{"formula": "NiRhO(AsO4)", "sg": "C2/c, no. 15", "xc": "DFT (r2SCAN)", "atomic volume [Å³ per atom]": 11.8}